Calculated properties

Formula, Space group, System, expt., Theory, Remark, Result
AlB11C3N10, Aem2, -, -, r²SCAN, -, density 1.93 g/cc; energy relative to competing phases 113 meV atom⁻¹; cohesive energy per atom 6.72 eV per atom
LaNi₂Zn₅, Immm, -, -, r²SCAN, -, V/N 16.2 Å3/atom
tetragonal barium dioxide(001) slab, I4/mmm, -, -, r2SCAN+U+rVV10, -, IP 4.64 eV
SiTeS(100) slab, P2₁/c, -, -, r2SCAN+rVV10, -, surface energy σ 0.11 J/m2
ThMn₂Pt₃Sb₃(010) slab, Imm2, -, -, r²SCAN, -, surface energy σ 0.91 J/m2
BiRhS, P2₁3, -, "density = 9.88 g/cm³ (pyrite-type derivative, 298 K, X-ray density)", r²SCAN, -, density 9.65 g/cc; energy relative to competing phases -67 meV atom⁻¹; cohesive energy per atom 4.03 eV per atom
tin(IV) oxide (SnO₂), Pbca, -, "SnO2 (rutile, P42/mnm): band gap = 3.62 eV (298 K); SnO2 (tetragonal, P42/mnm): density = 6.85 g/cm³ (298 K)", HSE, -, computed smallest direct gap 3.16 eV; density 6.64 g/cc; energy relative to competing phases 55 meV atom⁻¹
HfNbC2, P63/mmc, -, -, r²SCAN, -, compression modulus 276 GPa
Bi₄TeSe₅, P3̄m1, -, -, r2SCAN+rVV10, -, computed energy band gap 0.70 eV
V₃O₄, I4₁md, -, -, r2SCAN+U, -, maximum local magnetic moment 1.81 Bohr magnetons; saturation magnetization 0.00 T; energy gain of the FM state over the most stable alternative spin configuration -68 meV per magnetic atom
RbLa4InSb2Te2, R-3m, -, -, r2SCAN+rVV10, -, compression modulus 40 GPa
Sm₃Ni₄Si₄I, I4̄m2, -, -, r²SCAN, -, ⟨γ⟩_Wulff 0.72 J/m2; Wulff area fraction of the main facet family 60 %; Wulff shape flatness 3.41; equilibrium crystal shape (ECS) elongation 1; sphericity Ψ of the equilibrium particle shape 0.73; E_f of a 5 nm nanoparticle -0.759 eV per atom
Ag15GaAl16Se24S8, P1, no spin, -, r2SCANh, -, computed energy band gap 1.91 eV
Ni12Zn3GaN3, R-3m, -, -, r²SCAN, the magnetic order is undecided, net magnetic moment μ 0.00 μB/atom
half-Heusler MnIrSn, -, -, -, r²SCAN, -, net magnetic moment μ 0.00 μB/atom
Sr₄Ti₃GeO₁₂, P4/m, -, -, HSEsol, -, net magnetic moment μ 0.00 μB/atom